Calculated properties

formula & space group & system & functional & calculated electronic band gap [eV] & experiment \\
\hline
Fe2NiB & I-4 & +1.5% uniaxial strain along [100] & hybrid DFT (HSE06) & 0.00 & - \\
Ce$_{2}$FeGe$_{4}$ & Amm2 & +1% uniaxial strain along [100] & DFT (r2SCAN) & 0.00 & - \\
Sb2O3 & P21/m & - & rev-vdW-DF2 & 2.79 & Sb2O3 (senarmontite, Fd-3m): band gap = 4.2 eV \\
MgY$_{2}$O$_{4}$ & Cmce & - & HSEsol & 5.60 & - \\
In$_{2}$Te$_{3}$ & Fddd & - & DFT (r2SCAN) & 0.00 & In2Te3 (sphalerite, high-temperature, F-43m): band gap = 1.0 eV (298 K, approximate) \\
CuNi$_{2}$AuIn$_{2}$ & Cmmm & +3% uniaxial strain along [001] & SCAN+rVV10 & 0.00 & - \\
W$_{4}$ReMo$_{3}$Sn$_{4}$ & Amm2 & +1.5% biaxial strain in the (100) plane, other dimensions held & hybrid DFT (HSE06) & 0.00 & - \\
ordered Ga$_{0.4}$Al$_{0.6}$As$_{0.2}$Sb$_{0.8}$ & Cm & - & DFT (r2SCAN) & 0.77 & - \\
IrRh$_{2}$Fe$_{3}$Co$_{2}$ & Fmmm & - & MGGAC & 0.00 & - \\
CoIr3 & I4/mmm & on the lattice of CoPt3 & HISS & 0.00 & - \\
CCl$_{3}$F$_{3}$Ge & C2/m & - & B3PW91 & 6.73 & - \\
Ba$_{3}$P$_{2}$O$_{2}$Se$_{6}$ & P$\bar{3}$m1 & on the lattice of Ba3P2O2S6 & DFT (PBEsol) & 0.43 & - \\